r2SCAN run on Hf9W4Co [P63/mmc], (10-11) surface, no spin finished: surface formation energy = 2.4 J/m^2
r²SCAN+rVV10 run on Cu16Cd8Sn7ReTe16S16(111) slab [Fmm2, #42] finished: surface formation energy = 0.5 J/m^2